Calculated properties

Formula  Space group  Method  Formation energy [eV per atom]
Ba2MgZn3Bi4 intermetallic  C222  r2SCAN+rVV10  -0.53
Y3O3N  Pm-3m  DFT (r2SCAN)  -3.03